First-principles data

Compound	Symmetry	Case	measured	Method	Remark	Result
RuThFeO6	P2_1/m, monoclinic	-	-	r²SCAN+U	-	formation energy -2.27 eV/atom
Al4FeMn	F222, orthorhombic	-	-	r²SCAN	-	calculated band gap 0.00 eV
Be7Zr6B16	R-3m, rhombohedral	-	-	r²SCAN	-	volume 9.1 Å³/atom
RbAuS	Cmcm	-	-	PBE	-	density 5.34 g/cm³; energy above competing phases -25 meV/atom; cohesive energy 3.07 eV/atom
Sr2MnGaO5	Cmc21	-	-	r²SCAN	-	magnetic moment 0.44 μB/atom
Fe4ZrP2H	P-4n2, tetragonal	-	-	r²SCAN	-	formation energy -0.50 eV/atom
Ni2Mn5O12	P-1	-	-	PBE	-	density 5.07 g/cm³; energy above competing phases 25 meV/atom
FeCo2Ni	Fm-3m	-	-	r²SCAN	-	largest atomic moment 2.94 μB; magnetisation 1.87 T; size of the spin polarisation at Fermi level 59 %; lead of parallel spins over the best other order 198 meV per magnetic atom
Hg2SiO6C	Pmc2_1, orthorhombic	-	-	r²SCAN	-	volume 14.7 Å³/atom
Os3ThNdSi3	P4/nmm, tetragonal	no spin	-	r²SCAN	-	formation energy -0.77 eV/atom
monoclinic Cr3S4	-	-	ordered moment 2.3 μB (monoclinic, for Cr, neutron diffraction)	r²SCAN+rVV10	-	largest atomic moment 3.16 μB; magnetisation 0.40 T; size of the spin polarisation at Fermi level 100 %; lead of parallel spins over the best other order -3 meV per magnetic atom
CsInBr3	Fm-3m	-	-	r²SCAN	-	formation energy -1.43 eV/atom
LiLuW2O8	P2/c	-	-	HSE06	-	calculated band gap 5.20 eV
CoAsS	Pca21	-	band gap 0.5 eV (cobaltite)	PBE	-	calculated band gap 0.82 eV
TlDy2	P6_3/mmc, hexagonal	-	-	PBE	4f moments left out	largest atomic moment 0.17 μB; magnetisation 0.07 T; size of the spin polarisation at Fermi level 38 %; lead of parallel spins over the best other order 4 meV per magnetic atom
CrLi2O3	R3m, rhombohedral	-	-	r²SCAN+U	-	formation energy -2.10 eV/atom
AgRb2AsS4	P-1, triclinic	-	-	r²SCAN+rVV10	-	magnetic moment 0.00 μB/atom
AlNiCe	P-62m, hexagonal	-	-	r²SCAN	-	volume 18.3 Å³/atom
C2NS2Cl3	P2_1/m, monoclinic	-	-	r²SCAN+D4	-	calculated band gap 1.21 eV
Li3B13N14	P1, triclinic	-	-	r²SCANh	-	volume 9.6 Å³/atom
MnCuF4	I4/mcm, tetragonal	compare: mixture	-	RPBE against the same mixture	-	energy in RPBE above the mixture of its competing phases 43 meV per atom
ReMnSi	P-62m	-	-	r²SCAN	-	magnetic moment 0.00 μB/atom
Cd3YCsTe5	R3m, rhombohedral	-	-	r²SCAN	-	magnetic moment 0.00 μB/atom
SrMgSn	Pnma	-	-	PBE	-	density 4.25 g/cm³; cohesive energy 2.66 eV/atom; states at Fermi level 0.09 per eV per atom
Al4NiFe4W	P4/nmm, tetragonal	-	-	PBEsol	-	volume 11.7 Å³/atom
GaY2Ge2	P4/mbm, tetragonal	-	-	r²SCAN	-	density 5.99 g/cm³; cohesive energy 4.56 eV/atom; states at Fermi level 0.411 per eV per atom
Bi4IrTeI	C2/m, monoclinic	-	-	r²SCAN+D4	-	calculated band gap 0.09 eV
Lu2Co9Pt7	I4/mmm	-	-	PBEsol	the magnetic order is undecided	magnetic moment 0.90 μB/atom
BeCuCs2F6	P2_1/m, monoclinic	-	-	r²SCAN	-	calculated band gap 2.53 eV
thiospinel Cr2MgS4	-	-	-	r²SCAN	-	magnetic moment 0.86 μB/atom
Cr3K2F9	Cm, monoclinic	-	-	r²SCAN+U	-	volume 14.2 Å³/atom
Ag2HgSnS4	Pmn21	-	-	r²SCAN+rVV10	-	magnetic moment 0.00 μB/atom